Simulation summary

At the PBE+rVV10L level, cubic Cs3Sb (space group Fm-3m) (-2% uniaxial strain along [110]) (remark: doubtful) shows a hole eff. mass (directional harmonic avg.) of 0.686 m_e.